Computed values

gaseous MoOCl, name: chlorooxomolybdenum / ωB97X-D3(BJ) / ZPE 0.100 eV
gaseous IrCl(OH), name: chloro(hydroxo)iridium / ωB97X-D3(BJ) / ZPE 0.368 eV
gaseous Al(C5Me5)Me2⁺, doublet, cation of: dimethyl(pentamethylcyclopentadienyl)aluminium / ωB97X-D3(BJ) / ZPE 8.018 eV
gaseous MoOCl(NMe2), name: chloro(dimethylamido)oxomolybdenum / ωB97X-D3(BJ) (remark: a ground state's spin is unsure) / ZPE 2.358 eV
gaseous SiF3(acac)⁺, doublet, rearranged, cation of: (acetylacetonato)trifluorosilane / ωB97X-D3(BJ) / ZPE 3.316 eV
gaseous AuCl⁻, doublet, anion of: gold monochloride / ωB97X-D3(BJ) / ZPE 0.015 eV / harmonic vibrational frequency 242 cm⁻¹
gaseous Mg(CF3)Cl, name: chloro(trifluoromethyl)magnesium / ωB97X-D3(BJ) / ZPE 0.386 eV / lowest harmonic vibrational wavenumber 63 cm⁻¹ / highest ν$_{harm}$ 1172 cm⁻¹
gaseous CoCl(CO)2⁻, doublet, anion of: dicarbonylchlorocobalt / ωB97X-D3(BJ) / ZPE 0.438 eV / lowest harmonic vibrational wavenumber 60 cm⁻¹ / highest ν$_{harm}$ 2040 cm⁻¹
gaseous Ga(OH), name: hydroxogallium / ωB97X-D3(BJ) / ZPE 0.311 eV
gaseous PO(OH)2⁻, singlet, anion of: dihydroxooxophosphorus / ωB97X-D3(BJ) / ZPE 0.859 eV / lowest harmonic vibrational wavenumber 168 cm⁻¹ / highest ν$_{harm}$ 3782 cm⁻¹
gaseous Si(NEtMe)(OMe)2, name: (ethylmethylamido)dimethoxosilicon / ωB97X-D3(BJ) / ZPE 5.375 eV
gaseous La(SH)3⁻, doublet, anion of: tris(sulfanyl)lanthanum / ωB97X-D3(BJ) / ZPE 0.657 eV / lowest harmonic vibrational wavenumber 45 cm⁻¹ / highest ν$_{harm}$ 2716 cm⁻¹